Within r2SCAN, the (011) face of Hf2Si (#70) is found to have an electron work function of 3.38 eV. The (10-11) face of U2Ir3Zn (#194) was studied in r2SCAN, where its electron work function equals 3.11 eV. Within PBEsol, the (112) face of MoCrRu4ZnAl (#123) is found to have an electron work function of 4.78 eV. Within r2SCAN, the (101) face of TaPtCu (#62) is found to have an electron work function of 4.34 eV. Within r2SCAN, the (10-13) face of Th2NiP2 (#194) (no spin) is found to have an electron work function of 3.33 eV. Within r2SCAN+rVV10, the (001) face of CoTe2 (#61) is found to have an electron work function of 4.61 eV. Within r2SCAN, the (110) face of MnFe3PtB4 (#105) is found to have an electron work function of 4.97 eV. The (201) surface of Mn3NiSi (P213) was studied in r2SCAN, where its electron work function equals 4.37 eV. Within r2SCAN, the (0001) face of Al2W3N6 (#193) is found to have an electron work function of 3.43 eV. The (112) surface of ScTiTa2B8 (Pmmm) was studied in r2SCAN, where its electron work function equals 4.40 eV. The (11-1) face of Cr2FeP3 (#14) was studied in r2SCAN, where its electron work function equals 5.05 eV. The (100) surface of MoFeGe (F-43m) (no spin) was studied in r2SCAN+rVV10, where its electron work function equals 4.07 eV. The (102) face of YFe2Ge2 (#139) was studied in PBEsol, where its electron work function equals 3.83 eV. The (001) surface of Ag3CuTeS (P21/m) was studied in r2SCAN+rVV10, where its electron work function equals 5.01 eV. Within r2SCAN, the (112) face of Fe6CoPt2 (#139) is found to have an electron work function of 4.54 eV. The (10-12) face of Li4SrIn4Ge4 (#164) was studied in r2SCAN, where its electron work function equals 3.62 eV.